Computed values

reaction Si3H8* → SiH3SiH2* + SiH3* on Ru/Si-terminated CsCl-type RuSi(110) precovered with 6.2 CO per nm², supercell area of 0.97 nm² by optB88-vdW//rev-vdW-DF2 (remark: the same calculation in rev-vdW-DF2 missed its lab check on clean surfaces' barriers; the barrier may be too high, as the path starts above the reactants' lowest state; the saddle has no imaginary mode on a rigid slab; the surface itself rearranges) => E_TS − E(separately adsorbed products) 2.03 eV, E_TS − E(gas-phase reactant) -0.10 eV
SiH2I2* → SiH2I* + I* on Ni/Si-terminated NiSi(111) with 8.6 preadsorbed CO per nm², supercell area of 1.16 nm² by rev-vdW-DF2 (remark: this method missed its lab check on clean surfaces' barriers; the surface itself rearranges; the layer rearranges into a higher form than its reference, and a lower one may exist) => E_TS − E(separately adsorbed products) 2.41 eV
the reaction HCOOH* → HCO* + OH* on Ru(0001) precovered with 1.3 dmpd per nm², 1.59 nm² cell, dmpd: 2,4-dimethylpentadienyl by RPBE//rev-vdW-DF2 (remark: an adsorbed state may be short-lived) => E_TS − E(separately adsorbed products) 0.77 eV
dissociation of adsorbed HI into adsorbed H and I on the Si-terminated (112) surface of tetragonal WSi2 at an initial chlorine coverage of 4.8 atoms/nm², supercell area of 1.24 nm² by RPBE//rev-vdW-DF2 (remark: the surface itself rearranges; the layer rearranges into a higher form than its reference, and a lower one may exist) => E_TS − E(separately adsorbed products) 1.23 eV
SiH3CH3* → SiH2CH3* + H* on the Si-terminated NbSi2(10-12) surface with 7.8 CH3/nm² preadsorbed, supercell area of 1.53 nm² by optB88-vdW//rev-vdW-DF2 (remark: the same calculation in rev-vdW-DF2 missed its lab check on clean surfaces' barriers; the surface itself rearranges; the layer rearranges into a higher form than its reference, and a lower one may exist; an adsorbed state may be short-lived; the barrier may be far too high, as the path may not begin at the reactant's lowest pose; may include a further rebuilding of the surface) => E_TS − E(separately adsorbed products) 0.54 eV